DFT results

crystal & space group & case & theory & remark & zero-phonon energy for hole capture at a centre of charge 0 [eV] & lattice relaxation energy for hole capture by the 0 charge state [eV] & peak photon energy emitted if hole capture by the 0 charge state is radiative [eV] & full width at half maximum of the emission band at room temperature for hole capture at charge 0 [eV] \\
\hline
Cu$_{3}$VTe$_{3}$S & R3m, #160 & point defect Mo$_\text{V}$ & r2SCAN with HSE06 band edges & further charges may be stable & 0.56 & 0.04 & 0.52 & 0.11 \\